wurtzite GaN with As on 2.08% of the anion sites, stress-free, Ga48N47As cell, uniform polarization reversal through the layered hexagonal structure
functional: HSE06 on r2SCAN+rVV10 geometries
remark: not checked against measurements
polarization switching barrier: 491.1 meV per formula unit

a-InZnO (In:Zn = 1:3), In atom (with a share of the trapped electrons; neighbours O at 2.15, 2.18, 2.33 and 2.50 Å; H at 2.40 Å; nearest metal Zn at 2.94 Å; 1.75 Å from the defect) at an O vacancy holding one H (charge -1; as H on metal; the missing O was bonded to 1 In and 3 Zn; nearest metals In at 1.7 Å, Zn at 1.9 Å, Zn at 2.0 Å, Zn at 2.2 Å and Zn at 3.1 Å)
functional: DFT-r2SCAN
remark: a learned potential made the glass; it may ionize in a larger cell; metals trap two of the electrons, and in HSE06 such forms are almost never as stable as charge +1
gain ΔN_s in sphere-integrated s-state occupation, referenced to the same atom in the defect-free system: 0.12

tetragonal rutile SnO₂, complex of a substitutional niobium impurity at the tin site and a substitutional nitrogen impurity at the oxygen site, in its lowest form at each charge
functional: DFT-HSE06
remark: the pair may not be bound; not checked against measurements
charge-state +1 relaxation volume, Fermi level pinned to the valence band edge: 1.0 Å³
trace of the relaxation volume tensor for q = +1, E_F at the CBM: 9.8 Å³

Ta₄N₅ (I4/m, no. 87), substitutional gallium impurity at the nitrogen site, the lowest of the inequivalent sites
functional: PBEsol on r2SCAN geometries
remark: not checked against measurements
solution energy of Ga relative to bulk Ga and N₂: 4.73 eV

rutile TiO2 (P42/mnm), Mn on Ti's site, net spin 4 μB at charge -1 and 5 μB at charge -2
functional: r2SCAN + one-dimensional multiphonon theory with HSE06 coupling
remark: the carrier changes its orbital on the way; depends on the cell's size; from an extrapolated curve; such values missed their lab check badly, and real capture can be far faster
direct nonradiative multiphonon electron capture cross section at T = 300 K, initial charge state -1: 4.1e-17 cm²

Hf₀.₅Zr₀.₅O₂ in the antipolar Pbca structure, dual-substituted on the cation sublattice with 6.25% Sr and 12.5% Ta, stress-free, one quasi-random Hf13Zr13Ta4Sr2O64 cell
functional: r2SCAN+rVV10
average Bader charge per Ta atom: 3.03 e
average Bader charge per Hf atom: 2.73 e
average Bader charge per Zr atom: 2.69 e
average Bader charge per Sr atom: 1.58 e
average Bader charge per O atom: -1.34 e

monoclinic-phase (P21/c) Hf₀.₅Zr₀.₅O₂ (001) capacitor with shorted O-terminated RuO₂(100) top and bottom electrodes, 8 cation planes thick, ordered alloy, clamped to the polar phase's lattice, twofold axis a along the polar phase's long axis, rutile RuO2 strained to fit the film, abrupt single-domain model
functional: TASK on r2SCAN+rVV10 geometries
remark: not checked against measurements
strength of the electric field in the film perpendicular to its plane: 0.0 MV/cm

adsorbed 3-atom Ti cluster on hydroxylated monoclinic-phase HfO₂(1̄11) carrying 2.3 terminal and 2.3 bridging OH per nm², lowest form found, including any reaction with the surface
functional: rev-vdW-DF2
remark: the same calculation in r2SCAN+rVV10 missed its lab check; may include a change of the surface itself; it reacts with the surface, and a lower structure may well be missing
binding energy per atom relative to isolated adatoms (positive = bound): 2.01 eV

AlAs, substitutional zinc impurity at the aluminum site, in its lowest form at each charge
functional: DFT-r2SCAN
remark: not checked against measurements
relaxation volume in charge state 0: -0.2 Å³
formation energy sensitivity to equibiaxial tensile strain in the (001) plane for the defect with charge 0, ∂E_form/∂ε: 1 meV/%
minimum ∂E_form/∂ε over orientations, uniaxial tension along [110] with lateral relaxation, charge state 0: -22 meV/%
strain sensitivity of the defect formation energy under [110] uniaxial tensile stress, signed maximum over orientations (q = 0): 23 meV/%

bare Ni(111), ordered monolayer of the thiol C11H22S (R-SH → RS* + ½ H2, R = undec-10-enyl), 5.5 molecules per nm², 2 per cell
functional: BEEF-vdW on rev-vdW-DF2 geometries
remark: not checked against measurements; uncertain by about 0.2 μB
m_spin(coated FM slab) − m_spin(uncoated FM slab): -0.3 μB per molecule

3C-SiC, interstitial hydrogen atom, net spin 1 μB at charge 0 and 0 μB at charge -1, in a metastable form at charge 0
functional: HISS
remark: one charge is never the lowest (negative U); such barriers missed their lab check, and real ones can be far lower
classical e⁻ capture barrier (CCD curve crossing, q_initial = 0): 0.40 eV
Marcus barrier for conduction-band electron capture by the 0 charge state: 0.30 eV
E_b (Marcus), hole capture, q = -1: 0.21 eV

Ru (Fm-3m), in tension along [221], other stresses relaxed
functional: DFT-r2SCAN
length of the most stretched Ru–Ru bond at 0% tensile strain: 2.676 Å
length of the most stretched Ru–Ru bond at 1% tensile strain: 2.701 Å
length of the most stretched Ru–Ru bond at 2.5% tensile strain: 2.739 Å

reaction of HF₂⁻ with Si(OH)₃-C₂H₅ in water that breaks the Si-C bond (cluster model of an as-made or post-plasma low-k film), 3 further explicit waters, etchant at 1 mol/L, associative path
functional: LC-ωPBE-D3(BJ)/SMD//B3LYP-D4
remark: this method missed its lab check; the change with temperature is unreliable
common logarithm of the transition-state theory (TST) rate per bond per second in 1 molar etchant at 80 °C: -13.1

bare Au(111), surface Au atom (bonded to 9 Au, and to Mo of the adsorbate; 0.1 Å above the adsorbate-free surface's top heavy atom) beside the adsorbed product of the step MoO2Cl2 → MoO2Cl* + Cl*, coverage 0.86 per nm²
functional: r2SCAN+rVV10
remark: the real surface's full reconstruction is left out; the product may have lower forms
shortest Au-Au bond distance: 2.86 Å
maximum Au–Au bond length: 2.98 Å
r(Au_surf–Mo_ads): 2.74 Å

the intermediate in the aqueous cleavage of the Mo-O bond of MoO2(OH)-OMoO2OH (a cluster model of MoO3) by NH3, 3 further explicit waters, etchant at 1 mol/L, a path on which the metal first binds the new group; at this point: with the bond whole and a new group other than water on the metal
functional: B3LYP-D4/C-PCM
angle between the newly formed bond and the leaving-group bond: 157 degrees

La diffusion within the Σ5 symmetric tilt grain boundary with (210) boundary plane and [001] tilt axis in fcc Rh
functional: RPBE
remark: the same calculation in r2SCAN missed its lab check
Arrhenius activation energy for diffusion along [001], including any point-defect formation term: 3.06 eV
Arrhenius activation energy for diffusion along [12̄0], including any point-defect formation term: 3.71 eV

wurtzite AlN (P63mc), Mg on Al's site next to Sc on Al's site, charge 0, spin 1/2, about Cs symmetry, nucleus: Sc with 4 N at 2.04 to 2.05 Å, part of the defect, 4.98 Å from the atom with the most spin
functional: DD-PBE0 on HSE06 geometries
remark: transition-metal guests' couplings missed their lab check
a_iso(⁴⁵Sc): 12.1 MHz
b(⁴⁵Sc) (where A_∥ = a + 2b): 2.44 MHz

quartz (SiO₂) (P3₂21, no. 154), complex of a substitutional magnesium impurity at the silicon site and a substitutional carbon impurity at the oxygen site, in its lowest form at each charge
functional: DD-r2SCAN
remark: depends on the cell's size; the supercell may bias an open shell's anisotropy; not checked against measurements
lowest principal elastic dipole moment at charge +1 and E_F = E_v (positive sign: defect expands the lattice): -22.8 eV
elastic dipole P_mid (intermediate eigenvalue, positive for outward expansion of the crystal), charge +1, E_F = VBM: -14.0 eV
largest principal value of the elastic dipole tensor in charge state +1 with the Fermi level at the VBM (positive for lattice expansion): 13.7 eV

WOF₄* → WOF₃* + F* on H-precovered, Si-terminated tetragonal WSi₂(112) (7.2 H/nm²), 1.24 nm² cell
functional: rev-vdW-DF2
remark: this method missed its lab check on clean surfaces' barriers; the barrier may be too high, as the path starts above the reactants' lowest state; the layer rearranges into a higher form than its reference, and a lower one may exist
barrier height from the adsorbed reactant to the transition state: 0.65 eV

aqueous cleavage of the Si-C bond of SiF3-C≡CH (a cluster model of a low-k film, as made or after a plasma) by OH⁻, 3 further explicit waters, etchant at 1 mol/L, associative path
functional: LC-ωPBE-D3(BJ)/SMD//B3LYP-D4
remark: this method missed its lab check; in ωB97M-V/SMD it lies below a neighboring minimum, so is no barrier from that side
G(TS3, 2 H transfers) − ΣG(isolated reactants) at 25 °C: -10.2 kJ mol⁻¹

the reaction Ni(CH2CHCH2)2(g) + 2 Si2H6(g) → NiSi2(s) + 2 SiH3CH2CHCH2(g) + 3 H2(g)
functional: optB88-vdW//rev-vdW-DF2
remark: this method missed its lab check, putting depositions too far uphill
electronic energy change of the reaction, ΔE: -2.64 eV
ΔG_rxn (200 °C, each gas at 1 bar): -3.72 eV
ΔG_rxn (300 °C, each gas at 1 bar): -3.93 eV
ΔG_rxn (400 °C, each gas at 1 bar): -4.15 eV

SiCl₃ adsorbed on Si-terminated Mo₃Si(110) precovered with 8.9 C per nm², 1.35 nm² cell
functional: rev-vdW-DF2
remark: the surface itself rearranges; an adsorbed state may be short-lived; may include a further rebuilding of the surface
minimum Si-Si bond length between adsorbate and surface: 2.35 Å
max. Cl-Si bond length (adsorbate): 2.07 Å

CuCl(110), ligand transfer Cl* + Ga(CH3)3 → CH3* + GaCl(CH3)2, which hands CH3 to a top Cu atom (originally bonded to 3 Cl), 1.60 nm² cell
functional: rev-vdW-DF2//r2SCAN+rVV10
remark: r2SCAN+rVV10 missed its lab check on barriers; a higher saddle may lie on the way; a lower path may exist; other bonds change too; the whole slab distorted, so it may not be the real surface
activation barrier relative to the adsorbed state: 0.76 eV
saddle-point energy relative to the separated reactants: 0.29 eV
reverse activation barrier relative to the adsorbed products: 0.66 eV

the reaction 2 Ni(CH2CHCH2)2(g) + 3 SiH2Cl2(g) → Ni2Si(s) + 2 SiHCl3(g) + 4 CH3CHCH2(g)
functional: optB88-vdW//rev-vdW-DF2
remark: this method missed its lab check, putting depositions too far uphill
electronic energy change of the reaction, ΔE: -4.97 eV
ΔG_rxn (200 °C, each gas at 1 bar): -5.54 eV
ΔG_rxn (300 °C, each gas at 1 bar): -5.72 eV
ΔG_rxn (400 °C, each gas at 1 bar): -5.90 eV